Simulation summary

We ran r²SCAN+rVV10 on HgHS (P21/c, No. 14) and found that its ΔEf is 0.1 eV per atom. When Hg4ZnSe5 (R3m, No. 160) is calculated with r²SCAN, the bulk elastic modulus is 52 GPa. We ran r²SCAN on the (221) surface of TiW3 (Fm-3m) and found that its E_vac − EF is 4.2 eV. We ran r²SCAN+D4 on LaZrRh (P4/nmm, No. 129) and found that its bulk elastic modulus is 89 GPa. We ran r²SCAN+rVV10 on AgSn4Se8 (R-3m, No. 166) and found that its net magnetization is 0.0 μ_B/atom. We ran r²SCAN on CePtZn (Pnma) (remark: the magnetic order is undecided) and found that its largest local moment is 0.90 Bohr magnetons, its saturation magnetization is 0.19 T, its Fermi-level spin polarization magnitude is 50 % and its energy gain of the FM state over the most stable alternative spin configuration is 0.0 meV per magnetic atom. When LaHf2Ir2 (I4/mmm, No. 139) is calculated with Eliashberg theory (on r²SCAN's linear response, with PBEsol's spin-orbit correction), the λep⟨(ħω)²⟩ is 80.5 meV² and the ω_log (r2SCAN, with any SOC correction) is 9.4 meV. We ran r²SCAN on Li8Cd3 (R-3m, No. 166) and found that its ρ(300 K) for 8 nm × 8 nm wire (r2SCAN, SOC-corrected where applicable) is 31.8 μΩ·cm, its τ_Drude (300 K, r2SCAN, SOC-corrected where applicable) is 6.7 fs, its electrical resistivity due to phonon scattering at 77 K in the Ziman approximation, using r2SCAN with any correction for spin-orbit interaction is 3.62 μΩ·cm, its r²SCAN intraband plasma frequency with spin-orbit coupling correction, if any is 6.04 eV, its relative increase in electron-phonon resistivity with temperature at 300 K in r²SCAN (spin-orbit correction included, if any) is 0.362 % per K and its r2SCAN electrical resistivity anisotropy ratio (max/min, including any SOC correction) is 1.06. We ran r²SCAN on Hf3ZrO8(-111) (P1, No. 1) and found that its surface formation energy is 1.4 J/m^2. We ran Meep, on r²SCAN on TiFeAs (Pnma, No. 62) and found that its ER of the wire-grid polarizer (WGP) at 248 nm is 34.4 dB and its 248 nm transmittance as a wire-grid polarizer is 44 %. We ran Boltzmann equation in r²SCAN+rVV10 on MgCd2S3 (Cmc21, No. 36) and found that its ratio of coherence conductivity κc to total lattice thermal conductivity κL at 300 K (BTE with the r2SCAN functional) is 1.00 %, its max/min LTC anisotropy at 300 K (DFT-r2SCAN + BTE) is 1.23, its smallest eigenvalue of the κL tensor at 300 K (r2SCAN-BTE) is 5.64 W/(m·K), its r2SCAN Boltzmann-equation mean phonon linewidth relative to frequency at 300 K is 1.30 % and its average lattice thermal conductivity at 300 K from the Boltzmann transport equation with r2SCAN is 6.24 W/(m·K). When Cu6Mn9O20 (C2/m, No. 12) is calculated with r²SCAN+U, the ΔEf is -1.6 eV per atom.